Calculated properties

formula	system	theory	remark	surface stress along the cell's 7.33 Å edge (positive if tensile) [N/m]	surface stress perpendicular to the cell's 7.33 Å edge (positive if tensile) [N/m]	magnitude of the shear surface stress along the cell's 7.33 Å edge [N/m]
isolated slab with 5 metal-atom layers built from bulk P21/c ZrO2 in the (111) orientation	each face with 4 extra O in peroxide form per 49 Å² surface cell	r²SCAN+rVV10	not checked against measurements	0.30	-0.22	0.98